Compound; Space group; System; Method; Remark; Result
ordered Sn0.5Ge0.5STe0.25Se0.75; -; isolated sheet, -0.8% equibiaxial in-plane strain; DFT (PBEsol); doubtful: the k-mesh, or the interpolation on it, may be too coarse; shortest distance from Ge to its first shell of neighbours 2.464 Å
Pd4GeSi3; Pm; -; DFT (PBE); -; "shortest distance from Ge to its first shell of neighbours 2.533 Å; longest distance from Ge to its first shell of neighbours 2.845 Å"
Ge5Si2C3; No. 8; -; DFT (r2SCAN); -; "shortest distance from Ge to its first shell of neighbours 1.924 Å; longest distance from Ge to its first shell of neighbours 2.879 Å"
GeSi2O6; No. 5; uniaxial [001] strain of -0.8%; DFT (PBE); doubtful; "shortest distance from Ge to its first shell of neighbours 1.752 Å; longest distance from Ge to its first shell of neighbours 1.754 Å"
ordered Sn0.125Ge0.125Si0.75; No. 8; -; DFT (PBE); -; "shortest distance from Ge to its first shell of neighbours 2.390 Å; longest distance from Ge to its first shell of neighbours 2.449 Å"
ordered Ge0.125Si0.875; No. 8; -; DFT (PBEsol); -; "shortest distance from Ge to its first shell of neighbours 2.391 Å; longest distance from Ge to its first shell of neighbours 2.405 Å"
Mn2GeMoO7; No. 8; -; DFT (PBEsol); -; "shortest distance from Ge to its first shell of neighbours 1.753 Å; longest distance from Ge to its first shell of neighbours 1.786 Å"
ordered Sn0.25Ge0.75Te; No. 12; -; DFT (r2SCAN); -; "shortest distance from Ge to its first shell of neighbours 2.938 Å; longest distance from Ge to its first shell of neighbours 3.075 Å"
TiGe2O6; No. 5; -; DFT (PBEsol); -; "shortest distance from Ge to its first shell of neighbours 1.740 Å; longest distance from Ge to its first shell of neighbours 1.761 Å"
PdNi3GeSi3; No. 6; -; DFT (PBEsol); -; "shortest distance from Ge to its first shell of neighbours 2.294 Å; longest distance from Ge to its first shell of neighbours 2.801 Å"
GeSiN2O; No. 4; -; DFT (PBE); -; "shortest distance from Ge to its first shell of neighbours 1.777 Å; longest distance from Ge to its first shell of neighbours 1.852 Å"
NaGeNO; No. 29; +3% [001]/[010] shear strain; DFT (PBEsol); doubtful; shortest distance from Ge to its first shell of neighbours 1.750 Å